Computed values

| Compound | Space group | Functional | Remark | Highest Γ-point phonon frequency [1/cm] |
|---|---|---|---|---|
| Sb2Si2O7 | P-1 | r²SCAN | without LO-TO splitting | 1121 |